Computed values

AlB₂As₂Sb in P3m1 was studied in DFT-HSE06, where its Hill shear modulus equals 74.13 GPa, its Hill-averaged Young's modulus equals 178.1 GPa, its second-order elastic constant C11 equals 201.6 GPa, its second-order elastic constant C12 equals 43.87 GPa, its second-order elastic constant C13 equals 40.56 GPa and its second-order elastic constant C33 equals 242.5 GPa.
the ZrCuGa (11-20) surface in P-6m2 (d_slab = 4.1 Å) was studied in DFT-HSE06 (remark: doubtful: it includes the strain energy of another functional's geometry), where its surface energy γ equals 1.81 J/m^2.
Hf₃Si₂ in P4/mbm was studied in SOGGA, where its formation energy per atom equals -0.93 eV per atom.
Mn6Al2GaB6 in C2/m was studied in SevenNet-l3i5 (machine-learned potential), where its transverse elastic wave velocity in the polycrystal equals 3.909 km s⁻¹ and its θD^el equals 622.8 K.
Within DFT-HSE06, Ta₂Nb₅N₇ in P-6m2 is found to have a formation energy per atom of -1.29 eV per atom.
Within optB88-vdW, the Mn₂Co₃Al (010) surface in Cmmm (d_slab = 11.9 Å) (remark: doubtful: it includes the strain energy of another functional's geometry) is found to have a surface energy γ of 2.97 J/m^2.
A neutral Zn vacancy in CdZn2SeTe2 in I-4m2 (30-atom cell, from the pure elements) was studied in r2SCAN+SOC (remark: doubtful: it includes the strain energy of another functional's geometry), where its defect formation energy equals 2.62 eV.
Within r2SCAN+D3(BJ), P_O (3-fold site) in Zn₂WO₄ in C2/c (substituted fraction x = 1/16) (remark: doubtful) is found to have a calculated largest gap near EF of 0.271 eV.
the NbRu₅Si₄ (101) surface in P4/mmm (d_slab = 8.6 Å) was studied in DFT-r2SCAN, where its surface energy γ equals 2.78 J/m^2.
Within DFT-PBEsol, the YMn₂PN (100) surface in Cmcm (d_slab = 5.4 Å) is found to have a calculated energy gap of 0.00 eV.
A neutral Cu interstitial in CuPtF6 in P-31c (48-atom cell) was studied in DFT-r2SCAN, where its maximum host-atom displacement Δr_max equals 0.227 angstrom.
Within WC, Cd_Mg in CaMgSn in Pnma (25% Cd doping) is found to have a near-Fermi-level density of states (DOS, window half-width ≈ 0.4 eV) of 0.215 states/eV per atom.
Within DFT-r2SCAN, Mo_V in A15 V₃Pd (substituted fraction x = 1/24) is found to have a substitution energy of 0.36 eV.
Sb substituting for S (next to 2 Ta and 1 Zr) in TaZrS4 in P2/m (1 in 16) was studied in r2SCAN+D3(BJ), where its lattice parameter a equals 5.928 angstrom, its b-axis lattice constant equals 3.509 angstrom, its unit-cell edge length c equals 6.130 angstrom, its mean distance between the dopant and its 3 nearest neighbours equals 2.810 angstrom and its volume change per atom equals 2.006 %.
Within DFT-PBEsol, Ca₄N₂BrI in R-3m is found to have a second-order elastic constant C13 of 26.15 GPa, a second-order elastic constant C33 of 102.6 GPa, a second-order elastic constant C44 of 31.14 GPa, a Hill-averaged Poisson ratio of 0.234, an isotropic aggregate VP of 5.258 km s⁻¹ and a transverse elastic wave velocity in the polycrystal of 3.100 km s⁻¹.
Within LDA+U, Ca₂ScCuO₆ in Fm-3m is found to have a near-Fermi-level density of states (DOS, window half-width ≈ 0.4 eV) of 0.429 states/eV per atom.